Calculated properties

HSE run on Ag7Al [I4/mmm], (100) surface, 4.0 Å film finished: mean density of states in a window of roughly ±0.2 eV centred on E_F = 0.293 states/eV per atom
EV93 run on RbTlS [R3m] finished: theoretical largest energy gap near the Fermi level = 1.884 eV, theoretical highest occupied to lowest unoccupied eigenvalue gap = 1.884 eV